Ti3NbRu2 (space group P4/mmm) by PBEsol -> bulk modulus B 194 GPa
Nb2 O6 Sc1 (space group No. 2) by MACE-MPA-0 (machine-learned potential) -> bulk modulus B 172 GPa
NaYCo4O8 (space group F-43m) by PET-OMat-S (machine-learned potential) -> bulk modulus B 159 GPa
Cr2 In1 O8 Sc1 (space group No. 164) by PBEsol -> bulk modulus B 36 GPa